{"formula": "bare GaAs(110)", "case": "surface As atom (bonded to H and 3 Ga; 0.4 Å below the adsorbate-free surface's top heavy atom) beside reacted HCl (split into Cl (on Ga) and H (on As)), coverage 0.74 per nm²", "xc": "PBEsol ΔSCF on r2SCAN+rVV10 geometries", "remark": "its lab check passed, but had no case like this; other products may be lower", "core-level As 3d5/2 binding-energy shift (relative to the substrate's own line) [eV]": 0.73}